DFT results

Formula, Symmetry, Case, Theory, Remark, Formation enthalpy [eV]
PtLaSb, P63mc, "La_i^0, relative to the pure elements, supercell of 24 atoms", PET-MAD-S 1.6 (machine-learned potential), -, 1.71
Ti4La3O12, Amm2, "V_La^0 (site 1 of 3), relative to the pure elements, supercell of 38 atoms", DFT-PBEsol, -, 7.24
ordered Ge1.5Si1.5N4, P3, "V_N^0 (site 6 of 8), relative to the pure elements, supercell of 28 atoms", DFT (r2SCAN), -, 6.41
MgCdZn4S6, P3m1, "neutral Zn vacancy (site 2 of 4), 36-atom cell, from the pure elements", DFT (r2SCAN), -, 4.71
ordered Hf0.5Zr0.5Sb0.5As0.5, P63mc, "Sb_As^0, relative to the pure elements, supercell of 32 atoms", PET-MAD-S 1.6 (machine-learned potential), -, 1.60
GaCu2BaS4, I-42m, "C_i^0, relative to the pure elements, supercell of 32 atoms", optPBE-vdW, doubtful: it includes the strain energy of another functional's geometry, 3.00
Cu4RhSc, F-43m, "Rh_Cu^0, relative to the pure elements, supercell of 24 atoms", DFT-PBEsol, -, -0.10
AlCu2Ni, I-4m2, "Al_Ni^0, relative to the pure elements, supercell of 32 atoms", vdW-DF, doubtful: it includes the strain energy of another functional's geometry, 0.88